First-principles data

| Compound | Space group | System | Method | Remark | Surface energy [J/m²] |
|---|---|---|---|---|---|
| TaSn | P213 | (001) surface, 10.8-Å-thick slab | HSE06 | doubtful: it includes the strain energy of another functional's geometry | 1.49 |